monoclinic HfO<sub>2</sub>, Ru incorporated on the Hf sublattice, net spin 1 μB at charge -3 and 0 μB at charge -4, in a metastable form at charge -3; DD-r2SCAN (remark: one charge is never the lowest (negative U); a lower electronic state was found; the host also self-traps holes; such values missed their lab check); vertical emission energy if radiative (hole capture at charge -4) 3.57 eV
MoOF<sub>2</sub> on Mo(111); rev-vdW-DF2; zero-point energy change on adsorption 0.04 eV; net Bader charge on the adsorbate -1.53 e; work function change on adsorption (one adsorbate per 1.2 nm²) 0.41 eV; highest harmonic wavenumber of the adsorbate 530 cm-1